amorphous InGaZnO4 (cooled at 3 K/ps), O atom (neighbours Ga at 1.84 Å (which has 4 O), In at 2.04 Å (4 O), Zn at 2.05 Å (4 O); 2.81 Å from the defect) at an O vacancy (charge +1; the missing O was bonded to 3 In; nearest metals In at 2.1 Å, In at 2.2 Å, In at 2.3 Å, Zn at 2.9 Å and Ga at 3.4 Å) by r2SCAN (remark: a learned potential made the glass; this form is never the stable one in HSE06) → net s spin on the atom (in its PAW sphere) 0.006 electrons, net p spin on the atom (in its PAW sphere) 0.046 electrons